Calculated properties

Crystal	Space group	Case	Method	Remark	a_iso(²⁷Al) [MHz]	Axial part b of the aluminum-27 hyperfine interaction (A∥ = A_iso + 2b) [MHz]
aluminum nitride	-	(Ge_Al–Ge_Al) defect complex, charge +1, spin 1/2, about Cs symmetry, nucleus: Al with 4 N at 1.88 to 1.90 Å, 3.16 Å from the atom with the most spin, mean of 2 alike	PBEsol on HSE06 geometries	this charge is never the stable one; the isotropic part lacks core polarization	16.3	0.76
α-alumina	R-3c, #167	(N_O–Ge_Al) defect complex, charge +1, spin 1/2, about C1 symmetry, nucleus: Al with 5 O at 1.82 to 1.98 Å and 1 N at 2.05 Å, 2.05 Å from the atom with the most spin	r2SCAN on HSE06 geometries	the isotropic part lacks core polarization	-5.38	2.39